Calculated properties

Calculations on the (010) surface of Sc3Ta2NbC6 in C2/m (14.3 Å film) with DFT-r2SCAN yield a near-Fermi-level density of states (DOS, window half-width ≈ 0.2 eV) of 0.219 states/eV per atom. With HISS, we obtain for a (11-20)-oriented surface of Ag5Al3 in R3m, no. 160 (d_slab = 5.8 Å) a near-Fermi-level density of states (DOS, window half-width ≈ 0.2 eV) of 0.209 states/eV per atom. With DFT-PBEsol, we obtain for a (100) slab of BaPtGa3 (thickness ≈ 11 Å, Ge substituted for the outermost Ga) a near-Fermi-level density of states (DOS, window half-width ≈ 0.2 eV) of 0.551 states/eV per atom. Calculations on a (001)-oriented surface of Au5Ag2 in C2/c, no. 15 (d_slab = 14.9 Å) with HISS yield a near-Fermi-level density of states (DOS, window half-width ≈ 0.2 eV) of 0.209 states/eV per atom. Calculations on a (010)-oriented surface of Hf4TiC2N3 in Immm, no. 71 (d_slab = 9.0 Å) with r2SCAN+SOC yield a near-Fermi-level density of states (DOS, window half-width ≈ 0.2 eV) of 0.234 states/eV per atom. Calculations on a (100)-oriented surface of Zr2AgAl2 in P4/mbm, no. 127 (d_slab = 13.2 Å) with DFT-HSE06 yield a near-Fermi-level density of states (DOS, window half-width ≈ 0.2 eV) of 0.389 states/eV per atom. With rev-vdW-DF2, we obtain for a (100) slab of Sc2Se (thickness ≈ 7 Å, Ag substituted for the outermost Sc) a near-Fermi-level density of states (DOS, window half-width ≈ 0.2 eV) of 0.626 states/eV per atom. With DFT-r2SCAN, we obtain for a (11-20) film of TiVC2 (about 7 Å thick (on the ordered crystal's own axes), with Cr for the outermost V) a near-Fermi-level density of states (DOS, window half-width ≈ 0.2 eV) of 0.343 states/eV per atom, a spin polarization near EF of 55.84 % and a highest spin moment of any atom of 2.242 μ_B.